Q: What does r²SCAN+D3(BJ)-ATM give for a 2D sheet of trigonal ScAgP2Se6 [P-31c] (3 layers)?
A: The electron affinity is 4.1 eV.

Task: estimate the vdW-DF2 result for a trigonal CsPbTlBr6(11-20) slab [P312] (15.1 Å film).
Answer: electron affinity 5.6 eV

Task: estimate the r2SCAN result for a tetragonal ordered Cd0.6Zn0.4Te(100) slab [I-4m2] (4.5 Å film).
Answer: electron affinity 3.1 eV

Task: estimate the r2SCAN result for the (010) surface of Y2LuScO6 [P21/c] (10.9 Å film).
Answer: electron affinity 1.8 eV

Task: estimate the rVV10 result for a 2D sheet of trigonal Ag2TeI6 [P-31m] (2 layers).
Answer: electron affinity 4.8 eV

Task: estimate the PBEsol result for a trigonal RbMgCrF6(11-20) slab [P312] (10.5 Å film).
Answer: electron affinity 4.5 eV

Task: estimate the MS1 result for a monoclinic SrScCuTe3(010) slab [P21/m] (6.3 Å film).
Answer: electron affinity 3.6 eV

Q: What does vdW-DF-cx give for a hexagonal BaPdO3(11-20) slab [P63mc] (5.7 Å film)?
A: The electron affinity is 2.8 eV.

Task: estimate the MS1 result for the (100) surface of Al2PAs [Pmn21] (3.9 Å film).
Answer: electron affinity 3.5 eV

Task: estimate the HISS result for a tetragonal Cs2AgCl7(010) slab [I4/mmm] (11.3 Å film).
Answer: electron affinity 5.9 eV

Q: What does PBEsol give for the (010) surface of InGaAl3As5 [Cm] (8.1 Å film)?
A: The electron affinity is 4.2 eV.

Task: estimate the LDA result for the (100) surface of Sr2AlBiO6 [I4/m] (8.3 Å film).
Answer: electron affinity 5.5 eV

Task: estimate the HSE06 result for a tetragonal ordered Ge0.75Si0.25(110) slab [I-42d] (11.9 Å film, hydrogen-capped).
Answer: electron affinity 3.2 eV

Q: What does r2SCAN give for the (010) surface of Sc2Ge2Te5 [Cm] (8.8 Å film)?
A: The electron affinity is 3.9 eV.

Q: What does MGGAC give for a 2D sheet of orthorhombic At [Cmce] (3 layers)?
A: The electron affinity is 4.6 eV.

Q: What does PBEsol give for an orthorhombic EuI2(100) slab [Pnma] (12.1 Å film)?
A: The electron affinity is 2.9 eV.